| formula | symmetry | case | functional | remark | result |
|---|---|---|---|---|---|
| B2 CoGa | Pm-3m | at 3 GPa | LDA | without LO-TO splitting | highest zone-center phonon 257 cm⁻¹ |
| Si₂TiW | #31 | - | GGA-PBEsol | - | volume 14.3 Å³ per atom |
| Al₂CdPd₉ | #164 | constrained to the Pd₉CdIn₂ lattice | GGA-PBEsol | - | density of states within about 0.4 eV of the Fermi level 0.854 states/eV per atom |
| LuAsO4 | I41/amd | at 6 GPa | r²SCAN | - | computed band gap 4.89 eV |